DFT results

r2SCAN gives Sr8SnPbO12 (R-3) a volumetric mass density of 5.805 g/cm³, a mean NN distance of 2.291 Å, a lattice parameter a of 9.983 Å, a cell length c of 12.12 Å, an avg. distance from Sn to its 6 NNs of 2.109 Å and an avg. distance from Pb to its 6 NNs of 2.201 Å.